crystal & symmetry & case & method & remark & theoretical band-gap energy [eV] \\
\hline
SnHfO4 & C2/c, monoclinic & +1.5% isotropic strain within the (100) plane & DD-r2SCANH & - & 5.61 \\
GaScCa & P6_3/mmc, hexagonal & - & HSE06 & - & 0.00 \\
ordered Sc0.5Al0.5N & P-4m2, tetragonal & +2% isotropic strain within the (110) plane & TASK & - & 3.19 \\
Ni3Ag & Pm-3m & - & r2SCAN+SOC & - & 0.00 \\
LaPbS2Cl & P21/m & - & HSE06 & - & 2.42 \\
SrCd2O3 & Cmmm & on the lattice of SrCu2O3 & HSE06 & doubtful & 0.54 \\
ZnHgCd2STe3 & Amm2, orthorhombic & - & r2SCANh+SOC & - & 0.50 \\
Zn4Cu2Cd & I4/mmm, tetragonal & - & r2SCAN & - & 0.00 \\